DFT results

BaTh2N3(0001) surface (space group P-3m1) | DFT-PBE | surface energy: 0.67 J m-2
NbRh5 (space group P-62m) | DFT-PBE | E_f: -0.32 eV/atom